First-principles data

AlGa<sub>2</sub>InAs<sub>2</sub>P<sub>2</sub> (No. 6), superlattice with 2/2 periodicity | PBE | average electron effective mass: 0.08 m_0
BaSrZnMoO6 (R-3m), 2 + 2 superlattice | revPBE | average electron effective mass: 1.54 m_0